First-principles data

Task: estimate the binary-encounter-Bethe (BEB) theory on Hartree-Fock orbitals with an ωB97M-V threshold result for gaseous BH(NH2)2 (name: diaminoborane) (remark: not checked against measurements).
Answer: total electron-impact ionization cross section at 70 eV 7.23 Å², total electron-impact ionization cross section at 100 eV 7.11 Å², total electron-impact ionization cross section at 200 eV 5.72 Å², total electron-impact ionization cross section at 500 eV 3.39 Å² and total electron-impact ionization cross section at 1000 eV 2.06 Å²

Task: estimate the binary-encounter-Bethe (BEB) theory on Hartree-Fock orbitals with an ωB97M-V threshold result for gaseous In(OSiH3) (name: (siloxo)indium) (remark: not checked against measurements).
Answer: total electron-impact ionization cross section at 70 eV 9.43 Å², total electron-impact ionization cross section at 100 eV 9.21 Å², total electron-impact ionization cross section at 200 eV 7.47 Å², total electron-impact ionization cross section at 500 eV 4.54 Å² and total electron-impact ionization cross section at 1000 eV 2.80 Å²

Task: estimate the binary-encounter-Bethe (BEB) theory on Hartree-Fock orbitals with an ωB97M-V threshold result for gaseous InH(OH) (name: hydrido(hydroxo)indium) (remark: not checked against measurements).
Answer: total electron-impact ionization cross section at 70 eV 6.28 Å², total electron-impact ionization cross section at 100 eV 6.26 Å², total electron-impact ionization cross section at 200 eV 5.27 Å², total electron-impact ionization cross section at 500 eV 3.32 Å² and total electron-impact ionization cross section at 1000 eV 2.08 Å²

Q: What does binary-encounter-Bethe (BEB) theory on Hartree-Fock orbitals with an ωB97M-V threshold give for gaseous Ti(vinyl)(OMe)3 (name: trimethoxo(vinyl)titanium) (remark: not checked against measurements; Hartree-Fock's electronic state may differ from DFT's)?
A: The total electron-impact ionization cross section at 70 eV is 20.4 Å², the total electron-impact ionization cross section at 100 eV is 20.4 Å², the total electron-impact ionization cross section at 200 eV is 16.8 Å², the total electron-impact ionization cross section at 500 eV is 10.2 Å² and the total electron-impact ionization cross section at 1000 eV is 6.23 Å².

Task: estimate the binary-encounter-Bethe (BEB) theory on Hartree-Fock orbitals with an ωB97M-V threshold result for gaseous RuH(CO) (name: carbonylhydridoruthenium) (remark: not checked against measurements; Hartree-Fock's electronic state may differ from DFT's).
Answer: total electron-impact ionization cross section at 70 eV 9.23 Å², total electron-impact ionization cross section at 100 eV 9.12 Å², total electron-impact ionization cross section at 200 eV 7.51 Å², total electron-impact ionization cross section at 500 eV 4.57 Å² and total electron-impact ionization cross section at 1000 eV 2.81 Å²

Task: estimate the binary-encounter-Bethe (BEB) theory on Hartree-Fock orbitals with an ωB97M-V threshold result for gaseous SiH3(NEt2) (name: (diethylamino)silane) (remark: not checked against measurements).
Answer: total electron-impact ionization cross section at 70 eV 16.9 Å², total electron-impact ionization cross section at 100 eV 16.4 Å², total electron-impact ionization cross section at 200 eV 12.9 Å², total electron-impact ionization cross section at 500 eV 7.48 Å² and total electron-impact ionization cross section at 1000 eV 4.51 Å²

Task: estimate the binary-encounter-Bethe (BEB) theory on Hartree-Fock orbitals with an ωB97M-V threshold result for gaseous WOI2 (name: diiodooxotungsten) (remark: not checked against measurements; its ionization threshold is unsure; Hartree-Fock's electronic state may differ from DFT's).
Answer: total electron-impact ionization cross section at 70 eV 15.0 Å², total electron-impact ionization cross section at 100 eV 14.1 Å², total electron-impact ionization cross section at 200 eV 10.8 Å², total electron-impact ionization cross section at 500 eV 6.17 Å² and total electron-impact ionization cross section at 1000 eV 3.70 Å²

Q: What does binary-encounter-Bethe (BEB) theory on Hartree-Fock orbitals with an ωB97M-V threshold give for gaseous WF2Cl3 (name: trichlorodifluorotungsten) (remark: not checked against measurements; Hartree-Fock's electronic state may differ from DFT's)?
A: The total electron-impact ionization cross section at 70 eV is 13.8 Å², the total electron-impact ionization cross section at 100 eV is 13.8 Å², the total electron-impact ionization cross section at 200 eV is 11.4 Å², the total electron-impact ionization cross section at 500 eV is 6.91 Å² and the total electron-impact ionization cross section at 1000 eV is 4.25 Å².

Task: estimate the binary-encounter-Bethe (BEB) theory on Hartree-Fock orbitals with an ωB97M-V threshold result for gaseous GaCl2(OH2) (name: aquadichlorogallium) (remark: not checked against measurements).
Answer: total electron-impact ionization cross section at 70 eV 11.3 Å², total electron-impact ionization cross section at 100 eV 11.0 Å², total electron-impact ionization cross section at 200 eV 8.83 Å², total electron-impact ionization cross section at 500 eV 5.35 Å² and total electron-impact ionization cross section at 1000 eV 3.32 Å²

Q: What does binary-encounter-Bethe (BEB) theory on Hartree-Fock orbitals with an ωB97M-V threshold give for gaseous TeH(vinyl) (name: hydrido(vinyl)tellurium) (remark: not checked against measurements)?
A: The total electron-impact ionization cross section at 70 eV is 10.4 Å², the total electron-impact ionization cross section at 100 eV is 9.68 Å², the total electron-impact ionization cross section at 200 eV is 7.24 Å², the total electron-impact ionization cross section at 500 eV is 4.06 Å² and the total electron-impact ionization cross section at 1000 eV is 2.42 Å².

Q: What does binary-encounter-Bethe (BEB) theory on Hartree-Fock orbitals with an ωB97M-V threshold give for gaseous GeCl2(OH) (name: dichloro(hydroxo)germanium) (remark: not checked against measurements)?
A: The total electron-impact ionization cross section at 70 eV is 10.5 Å², the total electron-impact ionization cross section at 100 eV is 10.2 Å², the total electron-impact ionization cross section at 200 eV is 8.05 Å², the total electron-impact ionization cross section at 500 eV is 4.69 Å² and the total electron-impact ionization cross section at 1000 eV is 2.83 Å².

Q: What does binary-encounter-Bethe (BEB) theory on Hartree-Fock orbitals with an ωB97M-V threshold give for gaseous YOCl (name: chlorooxoyttrium) (remark: not checked against measurements; Hartree-Fock's electronic state may differ from DFT's)?
A: The total electron-impact ionization cross section at 70 eV is 9.80 Å², the total electron-impact ionization cross section at 100 eV is 9.51 Å², the total electron-impact ionization cross section at 200 eV is 7.55 Å², the total electron-impact ionization cross section at 500 eV is 4.44 Å² and the total electron-impact ionization cross section at 1000 eV is 2.69 Å².